Calculated properties

β-gallium oxide, P$_{\mathrm{O}}$, threefold-coordinated O site with two tetrahedral Ga neighbors, +1 charge state, P displaced off-site, free-carrier scattering neglected, directionally averaged
functional: HSE06 (partly with r2SCAN force constants) + T-matrix and Boltzmann transport
remark: the same calculation in r2SCAN missed its lab check on dopants that give free carriers; the defect's scattering is probably a little low
κ$_{L}$ at 300 K with 1 × 10¹⁷ defects/cm³: 16.2 W/(m·K)
phonon thermal conductivity at 300 K and a defect density of 1 × 10¹⁸ cm⁻³: 16.2 W/(m·K)
phononic thermal conductivity at 300 K with 1 × 10¹⁹ defects per cubic centimetre: 15.8 W/(m·K)
κ$_{L}$ at 300 K with 1 × 10²⁰ defects/cm³: 13.2 W/(m·K)
phonon thermal conductivity at 300 K and a defect density of 1 × 10²¹ cm⁻³: 7.90 W/(m·K)

wurtzite-type AlN with zinc substituted on 8.33% and silicon on 8.33% of the cation sites, (0001) film, -2% epitaxial strain, one Al$_{40}$Zn$_{4}$Si$_{4}$N$_{48}$ SQS supercell
functional: DFT (r2SCAN)
remark: not checked against measurements
open-circuit longitudinal sound velocity along the c axis: 11.09 km/s

amorphous HfO$_{2}$ surface with an OH density of 6.7 nm⁻², reaction O-H* + HfCp(NMe2)3 → O-Hf(C5H5)(NMe2)2* + HNMe2 (HfCp(NMe2)3 = (cyclopentadienyl)tris(dimethylamido)hafnium) at a full inhibitor layer of methanesulfonic acid (bound by MeSO3H + OH* → CH3SO3* + H2O; 4.2 per nm²), 1.19 nm² periodic slab model
functional: optB88-vdW//r2SCAN+rVV10
remark: not checked against measurements; a higher saddle may lie on the way; an unconfirmed saddle; one patch of a glass that a learned potential made
energy of the transition state with respect to the separated reactants: 1.85 eV
activation energy from the adsorbed state: 2.84 eV
E$_{TS}$(inhibited) − E$_{TS}$(uninhibited), each at its best site: 3.58 eV

Si$_{0.5}$Ge$_{0.5}$(100)(2×1) with one Cl per dimer atom, etch step (*Si)SiCl3 → *SiCl + SiCl2(g) (SiCl2 leaving; once the site has reacted with 2 HCl), in-plane supercell area: 1.22 nm2
functional: transition-state theory on RPBE//r2SCAN+rVV10
remark: r2SCAN+rVV10 missed its lab check on barriers; includes the strain of a crowded layer; one random arrangement of the alloy
log10 of the rate coefficient for barrier crossing in s⁻¹ at 25 °C: -8.9
log10 of the rate coefficient for barrier crossing in s⁻¹ at 250 °C: 0.5
log10 of the rate coefficient for barrier crossing in s⁻¹ at 600 °C: 5.6

ZnInGaO4 (space group R3m), W on Zn's site, ordered model, charge +4, no free-carrier scattering, 1e20 defects/cm³
functional: r2SCAN + T-matrix and Boltzmann transport
remark: this method missed its lab check on dopants that give free carriers; the defect's scattering is probably a little low; the real, disordered material conducts heat much less well
κ$_{L}$ (⊥ c, 300 K): 16.1 W/(m·K)
lattice contribution to the thermal conductivity in the c direction at 300 K: 13.2 W/(m·K)

Si(100)-(2×1), with one OH and one H on each dimer, and every OH on the same side of the row, reaction O-H* + GaMe3 → O-GaMe2* + CH4 (first ligand exchange), 1.18 nm² cell
functional: ωB97M-V//r2SCAN+rVV10
remark: r2SCAN+rVV10 missed its lab check on barriers; includes a rearrangement after desorption
overall energy barrier including desorption (largest rise from any state to a later one): 1.09 eV

Ge(100)-(2×1) with H-Ge-Ge-H surface dimers (one H per dimer atom), reaction Ge-H* + PH3 → Ge-PH2* + H2, A = 1.28 nm², P = 10 Pa
functional: transition-state theory on ωB97M-V//r2SCAN+rVV10
remark: r2SCAN+rVV10 missed its lab check on sticking probabilities; with estimated vibrations
log10 of the net turnover frequency in s⁻¹ at 150 °C, neglecting competing reactions: -25.5
log10 of the net turnover frequency in s⁻¹ at 250 °C, neglecting competing reactions: -20.3
log10 of the net turnover frequency in s⁻¹ at 350 °C, neglecting competing reactions: -16.8
log10 of the net turnover frequency in s⁻¹ at 450 °C, neglecting competing reactions: -14.2

gaseous Si(vinyl)(NMe2)3
functional: PBE0-D3(BJ)
total dipole moment: 0.38 D
HOMO energy level: -6.01 eV
theoretical HOMO–LUMO gap: 5.77 eV
zero-point vibrational energy (ZPVE): 765.7 kJ/mol
S°_298: 548 J/(mol K)
strongest infrared absorption peak, harmonic wavenumber: 2970 cm^-1

a-SiO$_{2}$ with CH$_{3}$ bonded to surface Si at 4.1 groups/nm², C atom (in C11H20O2; bonded to H and 2 C) of reacted 2,2,6,6-tetramethyl-3,5-heptanedione (enol) (turned into C12H23O2 (with CH3 from the slab, on Si)), areal coverage of 0.34 per square nanometer
functional: r2SCAN+rVV10
remark: one small patch, and a learned potential made the glass; other products may be lower
carbon–hydrogen bond length: 1.08 angstrom
shortest C–C bond: 1.34 angstrom
largest bond length d(C–C): 1.51 angstrom
height relative to the topmost heavy atom of the surface before adsorption: 0.5 angstrom

SiO$_{2}$/Si$_{0.75}$Ge$_{0.25}$(001) system with the in-plane lattice parameter fixed to that of Si, O atom (bonded to 2 Si at 1.65 to 1.66 Å with an angle of 148°; 3.7 Å from the defect's centre; 0.2 Å into the Si0.75Ge0.25 from the interface) at interstitial H (charge -1; 3.4 Å into the Si0.75Ge0.25 from the interface) in a stack
functional: hybrid DFT (HSE06)
remark: one small model of the interface; the alloy is an ordered stand-in
q$_{IAO}$(O) in the ground state: -0.88 e

gaseous AlMe2(GeH3), name: (germyl)dimethylaluminium
functional: r2SCAN-D4//ωB97X-D3(BJ)
remark: not checked against measurements
first vertical ionization energy: 8.89 eV
IE_ad: 8.14 eV
adiabatic electron affinity: 0.66 eV
E(neutral) − E(anion) at the anion's equilibrium geometry: 1.39 eV

bond cleavage in TiBr$_{4}$* giving TiBr$_{3}$* + Br* on Si-terminated C54-TiSi$_{2}$(111) after preadsorption of 10.3 Cl atoms nm⁻², periodic surface cell of 1.36 square nanometres
functional: harmonic transition-state theory on RPBE//rev-vdW-DF2
remark: the surface itself rearranges; the layer rearranges into a lower form than its reference; it may split as it lands; the layer has a lower arrangement that the search missed; the saddle has no imaginary mode on a rigid slab; counts from the reactant's rearranged layer; the top may be too high, as its layer is in a higher form than the reactant's; may include a further rebuilding of the surface; may be too fast, as any rise to the separated fragments isn't counted; the reactant is unbound in this method, so this means little
log10 of the rate constant of the forward reaction in s⁻¹ at 200 °C: -8.0
log10 of the rate constant of the forward reaction in s⁻¹ at 300 °C: -4.5
log10 of the rate constant of the forward reaction in s⁻¹ at 400 °C: -2.1

clean Pt(111), reaction Ru(tmm)(CO)3 → C7H5O3Ru* + H* (by C-H scission; Ru(tmm)(CO)3 = tricarbonyl(trimethylenemethane)ruthenium), A = 1.07 nm², P = 10 Pa
functional: transition-state theory on optB88-vdW//r2SCAN+rVV10
remark: r2SCAN+rVV10 missed its lab check on sticking probabilities; its electronic state is in doubt; the adsorbed molecule has a nearly broken bond; with estimated vibrations
Arrhenius activation energy for reaction from the adsorbed state (250 °C): 1.07 eV
lg(k/s⁻¹) for the reaction starting from the adsorbed state, 250 °C: 3.1

MoBr_ads + H_ads -> Mo_ads + HBr_ads on t-MoSi$_{2}$(112) (Si-terminated)
functional: r2SCAN+rVV10//rev-vdW-DF2
remark: the same calculation in rev-vdW-DF2 missed its lab check
activation barrier with respect to the separately adsorbed reactants: 2.82 eV

the aqueous cleavage of the Si-N bond of Si(OH)3-NH2 (a cluster model of silicon nitride) by F⁻, 2 further explicit waters, etchant at 1 mol/L, associative path
functional: r2SCAN-D4/SMD//B3LYP-D4
remark: this method missed its lab check
TS4 Gibbs energy ΔG referenced to the separate reactants at 25 °C (Si–N bond rupture): 3.2 kJ/mol
ΔG$_{PC}$ relative to isolated reactants (T = 25 °C): -30.4 kJ/mol

a (001) superlattice of rock-salt MgO and CaO, 1 and 1 cation planes in turn, stress-free, space group P4/mmm, pseudocubic axes a ≤ b, single domain at 0 K and fixed strain
functional: DFT-PBEsol
remark: not checked against measurements; r2SCAN+rVV10 misses the rise in permittivity seen in real (Be,Mg)O films
average total (electronic + ionic) dielectric constant: 37.5
total (electronic + ionic) out-of-plane dielectric constant: 44.0
static relative permittivity along the a axis: 34.2
static ε$_{r}$ along b: 34.2
c-axis static κ: 44.0

Be-doped wurtzite GaN with 6.25% cation substitution and compensating N vacancies on 2.08% of N sites, fully relaxed, single Ga$_{45}$Be$_{3}$N$_{47}$ SQS
functional: DFT (r2SCAN)
remark: not checked against measurements
electromechanical coupling coefficient k_t²: 1.5 %

one N2 molecule on free-standing graphene with a six-atom hole (one ring) whose 6 rim atoms each carry one H
functional: HSE06-D3(BJ) on r2SCAN+rVV10 geometries
remark: r2SCAN+rVV10 missed its lab check on the few such cases measured
ΔE$_{ads}$ in the physisorption well (negative when bound): -0.147 eV

wurtzite-type AlN with magnesium substituted on 16.7% and hafnium on 16.7% of the cation sites, (0001) film, +1% epitaxial strain, one Al$_{32}$Mg$_{8}$Hf$_{8}$N$_{48}$ SQS supercell, single-domain state
functional: DFT (r2SCAN)
remark: not checked against measurements
piezoelectric tensor component e$_{33}$: 2.62 C/m2
piezoelectric tensor component e$_{31}$: -0.62 C/m2
piezoelectric tensor component e$_{15}$: -0.20 C/m2
piezoelectric stress constant e$_{31}$,f of a clamped thin film: -2.12 C/m2

amorphous multicomponent oxide with In, Ga and Zn cations in a mole ratio of 2:3:1, O atom (bonded to 1 In and 2 Ga at 1.84 to 2.18 Å) (the higher in coupling of 2 such), quenched, defect-free, sample ID 2
functional: LAK on r2SCAN geometries
remark: such values missed their lab check; a learned potential made the glass
¹⁷O quadrupolar coupling constant C_Q: 4.88 MHz

Mo(cyclo[CCHCHCHCHCH])(C6H6) adsorbed on Mo(110)
functional: RPBE//rev-vdW-DF2
remark: the same calculation in rev-vdW-DF2 missed its lab check
E$_{f}$ [reference phases: Mo(s), CH$_{4}$(g), H$_{2}$(g)]: 13.77 eV

hydroxylated ZrO$_{2}$($\bar{1}$11) in the monoclinic phase, with 4.5 bridging OH/nm², H2O adsorbed on a full inhibitor layer of butanethiol (bound by BuSH + OH* → C4H9S* + H2O; 3.0 per nm²), 1.33 nm² periodic slab model
functional: rev-vdW-DF2//r2SCAN+rVV10
remark: r2SCAN+rVV10 missed its lab check on layers' densities and losses
molecular adsorption energy, E(surface + molecule) − E(surface) − E(molecule): -0.79 eV

bare TiN(100), Ti atom (bonded to 4 Cl, and to N of the surface) of intact adsorbed TiCl4, coverage 0.86 per nm²
functional: r2SCAN on r2SCAN+rVV10 geometries
Ti Bader charge (ground state): 1.76 e
atoms-in-molecules (AIM) charge on Ti with the core vacancy present and its charge counted: 1.40 e
ΔN$_{Bader}$ of the adsorbate (core-hole state minus ground state, overestimates charge transfer): 1.28

gaseous Se(NH2)(NEtMe)⁻, doublet, in loosely held pieces, anion of: amido(ethylmethylamido)selenium
functional: ωB97X-D3(BJ)
remark: the ion is at best metastable
Se-N distance (min.): 1.940 angstrom

silicon dangling bond with two Si neighbors and one O neighbor, near the interface between Si(001) and HfO$_{2}$, 0.6 Å into the Si from interface 2, the lower (001) face of Si against HfO2, total charge 0, reaction: Si• + H2 → Si-H + H
functional: DFT (r2SCAN)
remark: one path at one site in one model; the released atom ends up bonded, not free; the same calculation in HSE06 missed its lab check
forward activation energy: 0.68 eV
activation energy of the reverse reaction: 0.71 eV
E$_{FS}$ − E$_{IS}$: -0.02 eV

electron-impact dissociative attachment of MoFCl$_{4}$ gas forming MoCl$_{4}$ and F⁻
functional: B2GP-PLYP-D3(BJ)//ωB97X-D3(BJ)
remark: not checked against measurements
E$_{th}$ (thermochemical, 0 K): 0.02 eV

hexagonal vanadium disilicide
functional: LAK
remark: not checked against measurements
spin-summed Fermi surface area: 17.0 Å⁻²
mean Fermi velocity v$_{F}$: 2.98 ×10⁵ m/s
DOS at E$_{F}$: 0.610 states/(eV atom)

amorphous indium gallium oxide (3:1 In:Ga) with one O replaced by Cl, O site, originally CN = 3 with r(O–Ga) = 1.84, 1.88 Å and r(O–In) = 2.18 Å
functional: DFT (r2SCAN)
remark: a learned potential made the glass; not checked against measurements; one site in one model
V_O filling energy per ½Cl$_{2}$ (charge 0 vacant, +1 occupied, ε$_{F}$ at the CBM, negative if energy is released): -2.09 eV
V_O filling energy per ½Cl$_{2}$ (charge +2 vacant, +1 occupied, ε$_{F}$ at the CBM, negative if energy is released): -1.68 eV

clean (110) surface of NiAl, surface Al atom (bonded to 8 Ni and 6 Al; 2.1 Å below the surface's top heavy atom; one of 8 alike)
functional: PBEsol ΔSCF on r2SCAN+rVV10 geometries
remark: its lab check passed, but had no case like this; its calibration, in a metal, may not carry over
Al 2p3/2 core-electron binding energy (CEBE) from E$_{F}$ on a scale anchored to one measured line: 72.30 eV

cyclo[CCHCHCHCH] adsorbed on Rh(111) precovered with 4.0 CO per nm², periodic surface cell of 1.01 square nanometres
functional: r2SCAN+rVV10//rev-vdW-DF2
remark: the same calculation in rev-vdW-DF2 missed its lab check on clean surfaces; the slab's lower magnetic state isn't used
formation energy w.r.t. CH$_{4}$(g) + H$_{2}$(g): 5.13 eV
adsorption energy relative to that on the clean surface (positive = destabilized): -0.18 eV

beta-Si3N4 (space group P63/m), Hf on Si's site next to Mg on Si's site, charge -1, C1 but nearly Cs symmetry, local vibrational mode: the 2nd highest of 2, mostly of atoms other than the defect's Mg
functional: DFT (r2SCAN)
harmonic vibrational frequency: 1199 cm^-1

an isolated pair of neutral K and Hg atoms, lowest electronic state found, positive if the Hg end is positive
functional: scalar-relativistic r2SCAN
dipole moment at R = 0.7 Å: -2.37 D
dipole moment at R = 0.8 Å: -1.66 D
dipole moment at R = 0.9 Å: -1.96 D
dipole moment at R = 1 Å: -2.70 D
dipole moment at R = 1.1 Å: -3.59 D
dipole moment at R = 1.2 Å: -4.45 D